| Crystal | System | Theory | Work function Φ [eV] |
|---|---|---|---|
| Mg3Y3Ir2Au | (10-10) film, about 13 Å thick (on the ordered crystal's own axes) | DFT-r2SCAN | 2.98 |